Computed values

rhombohedral Al4ScCa (space group R-3m) was studied in r2SCAN meta-GGA, where its D_calc equals 2.74 g/cm³, its decomposition energy ΔEd (compound minus competing phases) equals 20 meV atom⁻¹, its cohesive energy per atom equals 3.84 eV per atom and its electronic DOS g(EF) equals 0.52 per eV per atom.

Within r2SCAN+rVV10, rhombohedral RbC4H (space group R-3m) is found to have a D_calc of 2.26 g/cm³, a decomposition energy ΔEd (compound minus competing phases) of 70 meV atom⁻¹, a cohesive energy per atom of 5.71 eV per atom and an electronic DOS g(EF) of 0.16 per eV per atom.

tetragonal AlAg2LaS4 (space group I-42m) was studied in r2SCAN meta-GGA, where its D_calc equals 4.90 g/cm³, its decomposition energy ΔEd (compound minus competing phases) equals 62 meV atom⁻¹ and its cohesive energy per atom equals 4.35 eV per atom.

tetragonal CrSBr (space group P42/mmc) was studied in r2SCAN+rVV10, where its D_calc equals 4.27 g/cm³, its decomposition energy ΔEd (compound minus competing phases) equals 26 meV atom⁻¹ and its cohesive energy per atom equals 3.81 eV per atom. In experiments on CrSBr (Pmmn), the density is 4.148 g/cm³ (single crystal, 100 K, X-ray density, single-crystal X-ray diffraction).

Within r2SCAN meta-GGA, YbGaSi (space group P-6m2) is found to have a D_calc of 7.53 g/cm³, a decomposition energy ΔEd (compound minus competing phases) of 1 meV atom⁻¹, a cohesive energy per atom of 3.80 eV per atom and an electronic DOS g(EF) of 0.45 per eV per atom.

rhombohedral AlNaF4 (space group R-3m) was studied in r2SCAN meta-GGA, where its D_calc equals 2.60 g/cm³, its decomposition energy ΔEd (compound minus competing phases) equals 63 meV atom⁻¹ and its cohesive energy per atom equals 4.92 eV per atom.

Within r2SCAN+D4, orthorhombic GaTeI (space group Pnma) is found to have a D_calc of 5.07 g/cm³ and a decomposition energy ΔEd (compound minus competing phases) of -37 meV atom⁻¹. In experiments on GaTeI (phase not stated), the density is 4.75 g/cm³.

Ra3Au2 (space group P4/mbm) was studied in r2SCAN meta-GGA, where its D_calc equals 8.75 g/cm³, its decomposition energy ΔEd (compound minus competing phases) equals 28 meV atom⁻¹, its cohesive energy per atom equals 2.82 eV per atom and its electronic DOS g(EF) equals 0.39 per eV per atom.